DFT results

formula & space group & system & functional & remark & result \\
\hline
TiV3C2P2 & P3m1 & neutral V vacancy (site 2 of 3), 32-atom cell & HSE06 & - & density of states within about 0.4 eV of the Fermi level 0.293 states/eV per atom \\
CaIrGaAl & C2/m & (0 0 1) surface, 7.1 Å slab & r²SCAN & - & mean distance to the nearest neighbour 2.557 Å; distance between the film's outermost nuclei 6.043 Å; shortest distance between two atoms 2.431 Å \\
Mg2HfPt3 & P-3m1 & neutral platinum on the hafnium site (Pt_Hf), 36-atom host supercell, chemical potentials taken from the elemental phases & PET-OMAD-S (machine-learned potential) & - & formation energy 1.8 eV \\
V3S4 & P63/m & - & PBEsol+DMFT & - & largest lasting moment of a d shell in the paramagnet 0.392 μB; largest instantaneous moment of a d shell 1.867 μB \\
SrCa2Te3 & P-3m1 & - & PET-OMAD-S (machine-learned potential) & without LO-TO splitting & highest zone-center phonon 217 cm⁻¹ \\
Cr3Si-type Mo3Sn & - & lutetium incorporated on the tin sublattice (Lu_Sn), site fraction 1/8 & r2SCAN+SOC & - & substitution energy 1.1 eV \\
BaSr2Pd & Cmcm & (0 0 1) surface, 5.2 Å slab & HSE12s & - & computed band gap 0.0 eV \\
In3O4 & I41/amd & silicon incorporated on the indium sublattice (Si_In) (4-fold site), site fraction 1/12 & PBEsol & - & substitution energy -1.0 eV \\